Q: What does r²SCAN with independent particles and HSE06's gap, at long wavelengths give for tetragonal Li2TiSiO5 in P4/nmm, no. 129 (gap: HSE06, wavelength: 589, thickness: 500)?
A: The long-wavelength refractive index (IPA) is 1.80 and the independent-particle birefringence Δn in the long-wavelength limit is 0.086.

Task: estimate the r2SCAN meta-GGA result for tetragonal VNiP in P4/nmm, no. 129.
Answer: atomic volume 11.6 Å³/atom

Task: estimate the r2SCAN meta-GGA result for cubic antiperovskite Ni3CuN.
Answer: atomic volume 10.1 Å³/atom

Task: estimate the r²SCAN+U+rVV10 result for monoclinic FeNbI6 in C2, no. 5.
Answer: atomic volume 36.1 Å³/atom